Computed values

r2SCAN+rVV10 gives an O atom (bonded to H and C, and to Mg of the surface; donating an H bond to O) of intact adsorbed hexafluoroacetylacetone (enol) on clean MgO(100) surface (coverage 0.71 per nm²) (remark: at best metastable, as a reacted form is lower; a bond of the surface opens) an O-H bond distance of 1.07 Å, an O-C bond distance of 1.39 Å, a length of the O-Mg bond to the substrate of 2.08 Å, a H···A contact length of the donated hydrogen bond (A = O) of 1.39 Å and a z coordinate relative to the highest non-hydrogen atom of the slab without adsorbate of 2.1 Å.
r2SCAN+rVV10 gives an O atom (in C5H2F6O2; bonded to H and C; donating an H bond to O) of reacted hexafluoroacetylacetone (enol) (inserted into a surface Ge-Si bond) on Si0.5Ge0.5(100) surface with OH bound to the Si atom and H to the Ge atom of each dimer, on alternating sides of the row (coverage 0.82 per nm²) (remark: one random arrangement of the alloy; other products may be lower) an O-H bond distance of 0.97 Å, an O-C bond distance of 1.34 Å, a H···A contact length of the donated hydrogen bond (A = O) of 1.86 Å and a z coordinate relative to the highest non-hydrogen atom of the slab without adsorbate of 1.8 Å.